DFT results

With rVV10, we obtain for AuPS2 (Pm) (+1% biaxial strain in the (100) plane) an energy relative to the unstrained cell of 1.561 meV/atom and a mean in-plane stress, positive in tension of 1.086 GPa. Calculations on BaWF₆ (Fm3̄m) (+2% strain along [001], no Poisson relaxation) with PBEsol yield an energy relative to the unstrained cell of 3.045 meV/atom and a uniaxial stress, positive in tension of 1.871 GPa. With PET-OMAD-S (machine-learned potential), we obtain for Ba2OTe (P4/nmm) (+1.5% shear strain between [001] and [100]) an energy relative to the unstrained cell of 0.251 meV/atom and a shear stress of 0.168 GPa. Calculations on B₃N₂P (I4̄m2) (ε_[110] = -0.8%, uniaxial) with GAM yield an energy relative to the unstrained cell of 0.844 meV/atom and a uniaxial stress, positive in tension of -3.974 GPa. With EAM (force field), we obtain for Ti2W3 (R-3m) (+1% biaxial strain in the (0001) plane) an energy relative to the unstrained cell of 4.152 meV/atom and a mean in-plane stress, positive in tension of 3.932 GPa. Calculations on GaN (R3m) (under biaxial strain of -1.6% in the (0001) plane) with GFN1-xTB (tight binding) yield an energy relative to the unstrained cell of 4.591 meV/atom and a mean in-plane stress, positive in tension of -3.637 GPa. With MACE-MPA-0 (machine-learned potential), we obtain for GaO (Imm2) (+1% uniaxial strain along [010], other dimensions held) an energy relative to the unstrained cell of 0.614 meV/atom and a uniaxial stress, positive in tension of 1.242 GPa. With SCAN, we obtain for Pb3SnSeTe3 (P4/mmm) (+3% biaxial strain in the (001) plane) an energy relative to the unstrained cell of 21.17 meV/atom and a mean in-plane stress, positive in tension of 3.175 GPa.